1. CHF3 adsorbed on Ru(0001), with a quarter layer of O in hcp hollows (2×2), coverage 0.99 per nm², intact: r2SCAN+rVV10 shortest F(adsorbate)-Ru(surface) bond length 2.50 Å, maximum change in C–F bond length upon adsorption 0.037 Å, maximum change in C–H bond length upon adsorption -0.001 Å